Computed values

| Crystal | Space group | System | Method | Remark | Result |
|---|---|---|---|---|---|
| monoclinic ZrO2 | P2_1/c, No. 14 | Ti–La defect pair (Ti(Zr)–La(Zr)), charge -2, spin 1/2, about C1 symmetry, nucleus: O with 3 Zr at 2.14 to 2.25 Å and 1 Ti at 2.17 Å, 2.17 Å from the atom with the most spin | PBEsol on HSE06 geometries | - | a_iso(¹⁷O) 3.02 MHz; ¹⁷O dipolar hyperfine coupling T (A∥ = a_iso + 2T) -2.38 MHz; eQV_zz/h at the ¹⁷O nucleus -0.49 MHz; net spin within the atom's Voronoi cell 0.022 electrons |
| monoclinic HfO2 | P21/c | Sc on Hf's site next to Si on Hf's site, charge -2, spin 1/2, about C1 symmetry, nucleus: O with 3 Hf at 2.06 to 2.15 Å, 2.78 Å from the atom with the most spin | DD-PBE0 on HSE06 geometries | - | a_iso(¹⁷O) -28.4 MHz; ¹⁷O dipolar hyperfine coupling T (A∥ = a_iso + 2T) -2.78 MHz; eQV_zz/h at the ¹⁷O nucleus -0.78 MHz; net spin within the atom's Voronoi cell 0.035 electrons |
| alpha-Al2O3 | R-3c | Cl on O's site next to Ge on Al's site, charge -1, spin 1/2, about C1 symmetry, nucleus: O with 4 Al at 1.87 to 1.99 Å, 2.78 Å from the atom with the most spin, mean of 2 alike | PBEsol on HSE06 geometries | - | a_iso(¹⁷O) -64.0 MHz; ¹⁷O dipolar hyperfine coupling T (A∥ = a_iso + 2T) -5.87 MHz; eQV_zz/h at the ¹⁷O nucleus 2.24 MHz; net spin within the atom's Voronoi cell 0.054 electrons |
| β-Ga2O3 | - | In–Fe defect pair (In(Ga)–Fe(Ga)), charge 0, spin 5/2, on the Ga site with 6 O at a mean 2.00 Å and the Ga site with 6 O at a mean 2.00 Å, about C1 symmetry, nucleus: O with 2 Ga at 1.84 Å and 1 Fe at 1.97 Å, 1.97 Å from the atom with the most spin | r2SCAN on HSE06 geometries | in a test radical the isotropic part was over 25% off the all-electron value | a_iso(¹⁷O) -18.1 MHz; ¹⁷O dipolar hyperfine coupling T (A∥ = a_iso + 2T) -1.84 MHz |
| MgO | Fm-3m, No. 225 | vacancy–Na defect pair (V(O)–Na(Mg)), charge 0, spin 1/2, about C4v symmetry, nucleus: O with 6 Mg at 2.09 to 2.11 Å, 4.66 Å from the atom with the most spin, mean of 4 alike | PBEsol on HSE06 geometries | - | a_iso(¹⁷O) -2.05 MHz; ¹⁷O dipolar hyperfine coupling T (A∥ = a_iso + 2T) -0.16 MHz; eQV_zz/h at the ¹⁷O nucleus -0.05 MHz; net spin within the atom's Voronoi cell 0.001 electrons |
| hexagonal La2O3 | P-3m1, No. 164 | O–Ge defect pair (O(i)–Ge(La)), charge 0, spin 1/2, about C1 symmetry, nucleus: O with 4 La at 2.31 to 2.62 Å, part of the defect, 5.65 Å from the atom with the most spin | PBEsol on HSE06 geometries | this charge is never the stable one | a_iso(¹⁷O) 0.01 MHz; ¹⁷O dipolar hyperfine coupling T (A∥ = a_iso + 2T) -0.06 MHz; eQV_zz/h at the ¹⁷O nucleus -1.49 MHz; net spin within the atom's Voronoi cell 0.000 electrons |
| ordered Hf0.5Zr0.5O2 | Pc, No. 7 | W–La defect pair (W(Hf)–La(Zr)), polar orthorhombic phase, Hf and Zr in alternate (001) planes, charge -1, spin 1, about C1 symmetry, nucleus: O with 1 W at 2.10 Å, 2 Zr at 2.15 to 2.32 Å and 1 Hf at 2.21 Å, 2.1 Å from the atom with the most spin | DD-PBE0 on HSE06 geometries | - | a_iso(¹⁷O) 1.12 MHz; ¹⁷O dipolar hyperfine coupling T (A∥ = a_iso + 2T) 1.83 MHz; eQV_zz/h at the ¹⁷O nucleus -1.62 MHz; net spin within the atom's Voronoi cell 0.059 electrons |
| quartz-type GeO2 | - | Mg substituting for Ge, charge +2, spin 2, about C1 symmetry, nucleus: O with 1 Ge at 1.82 Å and 1 Mg at 2.13 Å, 3.07 Å from the atom with the most spin, mean of 3 alike | r2SCAN on HSE06 geometries | a lower, rearranged state exists; the ground state is unsure; in a test radical the isotropic part was over 25% off the all-electron value | a_iso(¹⁷O) -25.6 MHz; ¹⁷O dipolar hyperfine coupling T (A∥ = a_iso + 2T) -31.8 MHz |
| ZB InP | - | O–N defect pair (O(P)–N(P)), charge 0, spin 1/2, about Cs symmetry, nucleus: O with 3 In at 2.19 to 2.20 Å, part of the defect, 3.15 Å from the atom with the most spin | PBEsol on HSE06 geometries | - | a_iso(¹⁷O) -98.2 MHz; ¹⁷O dipolar hyperfine coupling T (A∥ = a_iso + 2T) -4.64 MHz; eQV_zz/h at the ¹⁷O nucleus 5.19 MHz; net spin within the atom's Voronoi cell 0.074 electrons |
| cassiterite (SnO2) | - | Tc substituting for Sn, charge 0, spin 3/2, about D2h symmetry, nucleus: O with 1 Tc at 2.02 Å and 2 Sn at 2.07 Å, 2.02 Å from the atom with the most spin, mean of 4 alike | HSE06 | - | a_iso(¹⁷O) 0.12 MHz; ¹⁷O dipolar hyperfine coupling T (A∥ = a_iso + 2T) -2.91 MHz; eQV_zz/h at the ¹⁷O nucleus 6.21 MHz; η_Q 0.14; net spin within the atom's Voronoi cell 0.078 electrons; atomic p spin population ρ_p (PAW sphere) 0.033 electrons |